Computed values

| compound | space group | case | functional | result |
|---|---|---|---|---|
| InTe | Fm-3m | at 2 GPa | GGA-PBE | average DOS within approximately ±0.2 eV of the Fermi level 0.438 states/eV per atom; Fermi velocity averaged over the Fermi surface 10.44 10⁵ m/s |
| Ti3CdC | Pm-3m | - | DFT-LDA | polycrystalline Poisson's ratio ν (Hill average) 0.231; longitudinal sound velocity vl (polycrystalline) 7.178 km s⁻¹; S-wave velocity of the polycrystalline material 4.244 km s⁻¹; ΘD (elastic) 575.8 K |